LiNbO3-type LiUO$_{3}$ by CHGNet 0.3.0 (machine-learned potential) => volume 13.1 Å3/atom